Crystal  Space group  lab value  Theory  Remark  Result
HfPdAgSi2  #119  -  LAK  -  atomic volume 17 Å³/atom
Ru3WO8  Immm  -  r²SCAN  without LO-TO splitting  highest optical phonon frequency at Γ 790 1/cm
HgSe  P42/mnm  HgSe (α, F-43m): formation enthalpy = -57 kJ/mol (298.15 K, evaluated from vapour pressure, emf and solubility data)  mBEEF  -  enthalpy of formation -0.2 eV/atom
AgAuIn2Se4  #82  -  HISS  -  calculated VBM–CBM gap 0.8 eV